compound; symmetry; functional; result
InMgO2; Immm, #71; r2SCAN meta-GGA; "density 5.42 g/cm³; energy above competing phases 164 meV/atom; cohesive energy 4.54 eV/atom"
TlRbGe2Te3; P2_13, #198; r²SCANh; magnetic moment 0.0 μB/atom